First-principles data

Task: estimate the LDA result for tetragonal IrCuHgGa (I-4m2).
Answer: density of states within about 0.2 eV of the Fermi level 0.370 states/eV per atom and mean Fermi velocity 6.433 10⁵ m/s

Q: What does PBEsol give for V2GaSi (P63/mmc)?
A: The density of states within about 0.2 eV of the Fermi level is 0.852 states/eV per atom, the shear modulus (Hill average) is 54.08 GPa, the Young's modulus (Hill average) is 143.3 GPa, the elastic constant C11 is 163.9 GPa, the elastic constant C12 is 110.2 GPa and the elastic constant C13 is 125.3 GPa.

Q: What does r²SCAN+D3(BJ) give for rhombohedral Ag2S3 (R-3m) (external pressure of 2.5 GPa)?
A: The density of states within about 0.2 eV of the Fermi level is 0.419 states/eV per atom.

Task: estimate the r²SCAN+SOC result for orthorhombic Ag3Al5 (Pmmm).
Answer: density of states within about 0.2 eV of the Fermi level 0.338 states/eV per atom

Task: estimate the HSE06 result for cubic Cs2NaZnF6 (Fm-3m) ((111) biaxial strain, ε = +0.5%) (remark: doubtful: the average over energy may be far from the value at the Fermi level itself, and can even change the other way).
Answer: density of states within about 0.2 eV of the Fermi level 0.851 states/eV per atom

Task: estimate the LDA result for β-molybdenum monoboride.
Answer: density of states within about 0.2 eV of the Fermi level 0.462 states/eV per atom and mean Fermi velocity 5.647 10⁵ m/s

Q: What does LDA give for SrMnNiAs2 (I-4m2)?
A: The density of states within about 0.2 eV of the Fermi level is 0.568 states/eV per atom and the largest spin moment on one atom is 0.000 μB.

Q: What does r2SCAN give for tetragonal TiZnCd2 (P4/mmm) (at the lattice parameters of TiZnIn2)?
A: The density of states within about 0.2 eV of the Fermi level is 0.600 states/eV per atom, the mean Fermi velocity is 4.677 10⁵ m/s, the spin polarisation near the Fermi level is -23.59 % and the largest spin moment on one atom is 1.167 μB.

Task: estimate the r2SCAN result for rhombohedral WRu2Co (R-3m).
Answer: density of states within about 0.2 eV of the Fermi level 0.825 states/eV per atom, mean Fermi velocity 4.632 10⁵ m/s, spin polarisation near the Fermi level -30.11 % and largest spin moment on one atom 2.068 μB

Q: What does PBEsol give for hexagonal ZrAgGa (P-62m)?
A: The density of states within about 0.2 eV of the Fermi level is 0.368 states/eV per atom, the shear modulus (Hill average) is 48.59 GPa, the Young's modulus (Hill average) is 129.1 GPa, the elastic constant C11 is 179.9 GPa, the elastic constant C12 is 90.69 GPa and the elastic constant C13 is 105.7 GPa.

Task: estimate the PBEsol result for trigonal WV2S2Se4 (P3m1).
Answer: density of states within about 0.2 eV of the Fermi level 0.325 states/eV per atom, spin polarisation near the Fermi level -5.96 % and largest spin moment on one atom 0.750 μB

Q: What does LDA (VWN) give for WCoNi6 (P4/mmm)?
A: The density of states within about 0.2 eV of the Fermi level is 1.331 states/eV per atom, the spin polarisation near the Fermi level is -68.34 % and the largest spin moment on one atom is 1.729 μB.

Task: estimate the HSE06 result for HfTa2Fe3 (P4/mmm) (on the lattice of NbTa2Fe3).
Answer: density of states within about 0.2 eV of the Fermi level 0.499 states/eV per atom, spin polarisation near the Fermi level 6.69 % and largest spin moment on one atom 2.621 μB

Task: estimate the r2SCAN result for rhombohedral Sc4AuAg2Al (R-3m).
Answer: density of states within about 0.2 eV of the Fermi level 0.719 states/eV per atom, shear modulus (Hill average) 36.68 GPa, Young's modulus (Hill average) 97.32 GPa, elastic constant C11 154.6 GPa, elastic constant C12 71.79 GPa and elastic constant C13 54.13 GPa

Task: estimate the SG4 result for CaYPd4Si2P2 (P4mm) (+1% uniaxial strain along [110]).
Answer: density of states within about 0.2 eV of the Fermi level 0.400 states/eV per atom, energy relative to the unstrained cell 0.500 meV/atom and uniaxial stress, positive in tension 1.005 GPa

Task: estimate the HSE06 result for rhombohedral Bi (R-3m) (+2% biaxial strain in the (10-10) plane).
Answer: density of states within about 0.2 eV of the Fermi level 0.055 states/eV per atom

Task: estimate the v2-sregTM result for L12 Fe3Pt (Pm-3m) (+4.5% strain along the [110] axis, no transverse cell relaxation) (remark: doubtful: the cells may differ in a second way, such as a distortion that only some of them made, so their differences needn't come from the stated change).
Answer: density of states within about 0.2 eV of the Fermi level 0.953 states/eV per atom

Task: estimate the optB88-vdW result for tetragonal Sr2Ti2Sb2OF2 (I4/mmm) ((001) biaxial strain, ε = +2%).
Answer: density of states within about 0.2 eV of the Fermi level 0.451 states/eV per atom, energy relative to the unstrained cell 7.421 meV/atom and mean in-plane stress, positive in tension 2.878 GPa

Task: estimate the PBEsol result for hexagonal Ta4AuC2Bi (P-6m2).
Answer: density of states within about 0.2 eV of the Fermi level 0.400 states/eV per atom

Q: What does r2SCAN give for cubic Fe5Al3 (Im-3m) ((001) biaxial strain, ε = +2%)?
A: The density of states within about 0.2 eV of the Fermi level is 0.718 states/eV per atom, the spin polarisation near the Fermi level is -44.33 % and the largest spin moment on one atom is 2.719 μB.

Q: What does HSE06 give for monoclinic Cu8AgAu (P2/m) (at the lattice parameters of Pt8AgAu)?
A: The density of states within about 0.2 eV of the Fermi level is 0.241 states/eV per atom.

Task: estimate the r2SCAN result for trigonal RuCoAg2Al6 (P3m1).
Answer: density of states within about 0.2 eV of the Fermi level 0.337 states/eV per atom

Task: estimate the PBEsol result for tetragonal CoPd4Ga5 (P4/mmm).
Answer: density of states within about 0.2 eV of the Fermi level 0.419 states/eV per atom, spin polarisation near the Fermi level -1.68 % and largest spin moment on one atom 0.650 μB

Task: estimate the r2SCAN result for orthorhombic ordered Sn0.5Ge0.5Pb3 (Pmm2) (external pressure of 0.5 GPa).
Answer: density of states within about 0.2 eV of the Fermi level 0.245 states/eV per atom

Q: What does PBEsol give for monoclinic Ti3VB4 (Cm) (under uniaxial strain of +1.5% in the [100] direction)?
A: The density of states within about 0.2 eV of the Fermi level is 0.481 states/eV per atom, the energy relative to the unstrained cell is 2.378 meV/atom and the uniaxial stress, positive in tension is 5.856 GPa.

Task: estimate the SOGGA result for cubic NbRu7 (Fm-3m) (remark: doubtful).
Answer: density of states within about 0.2 eV of the Fermi level 0.900 states/eV per atom

Task: estimate the WC result for orthorhombic UCr2 (Imma).
Answer: density of states within about 0.2 eV of the Fermi level 1.615 states/eV per atom

Task: estimate the TPSS result for hexagonal TiWIr6 (P-6m2).
Answer: density of states within about 0.2 eV of the Fermi level 0.391 states/eV per atom

Q: What does mTASK give for rhombohedral In4Cd3 (R-3m)?
A: The density of states within about 0.2 eV of the Fermi level is 0.382 states/eV per atom.

Task: estimate the r2SCAN result for PbHg4Se2Te3 (C2/m).
Answer: density of states within about 0.2 eV of the Fermi level 0.332 states/eV per atom

Q: What does r2SCAN give for NiAs-type titanium monosulphide?
A: The density of states within about 0.2 eV of the Fermi level is 0.630 states/eV per atom and the mean Fermi velocity is 2.685 10⁵ m/s.

Q: What does rev-vdW-DF2 give for B20 PtAl?
A: The density of states within about 0.2 eV of the Fermi level is 0.210 states/eV per atom.